DFT results

crystal & symmetry & system & method & remark & result \\
\hline
Ba$_{2}$MgF$_{6}$ (barium magnesium fluoride) & I4/mmm, #139 & (100) surface, film 6.0 angstroms in thickness & hybrid DFT (HSE06) & - & ionization potential 9.17 eV \\
MgZn2Te3 & I-4m2 & (100) surface, 6.5 Å film & DFT (PBEsol) & - & surface energy 0.36 J/m² \\
YMnCrSi$_{2}$ (yttrium manganese chromium silicide) & I$\bar{4}$m2, #119 & Ti substitutional on Mn (Ti$_{\mathrm{Mn}}$), 1/5 substitution & DFT (PBEsol) & - & density of states within about 0.4 eV of the Fermi level 0.766 states/eV per atom; net spin moment of the cell 0.028 μB; largest spin moment on one atom 2.165 μB; spin polarisation near the Fermi level -4.60 % \\
MgRh$_{2}$Zn$_{2}$ intermetallic & P4/mbm, #127 & (100) surface, film 13.8 angstroms in thickness & MS-PBEl & doubtful: it includes the strain energy of another functional's geometry & surface energy 1.57 J/m² \\
SrNiSn$_{2}$Ge (strontium nickel tin germanide) & I4mm, #107 & neutral Sr vacancy defect (Vac$_{\mathrm{Sr}}$), 25 atoms per supercell, pure elements as reference & PET-OMat-S (machine-learned potential) & - & defect formation energy 2.64 eV \\
Hf$_{5}$In$_{3}$ intermetallic & Cmmm, #65 & neutral Hf vacancy defect (Vac$_{\mathrm{Hf}}$) (site 1 of 3), supercell size: 32 atoms, chemical potential limit: In-rich & DFT (r2SCAN) & - & defect formation energy 1.51 eV \\
AgAuS$_{2}$ (silver gold sulfide) & C2/m, #12 & (010) surface, film 3.6 angstroms in thickness & DFT (r2SCAN) & - & density of states within about 0.2 eV of the Fermi level 0.672 states/eV per atom \\
Li$_{2}$NiO$_{3}$ (lithium nickel oxide) & C2/m, #12 & - & hybrid DFT (HSE06) & - & computed smallest direct gap 3.201 eV \\